Crystal, Case, Method, Remark, Monolayer formation energy per molecule from the uncoated substrate and the vapor (negative values favorable) [eV]
pristine Al(111), "ordered monolayer of the thiol C6H6S (R-SH → RS* + ½ H2, R = phenyl), 4.15 molecules per square nanometre, with 2 in the computational cell", r²SCAN+rVV10 on rev-vdW-DF2 geometries, not checked against measurements; a thicker slab binds a little more weakly, -1.37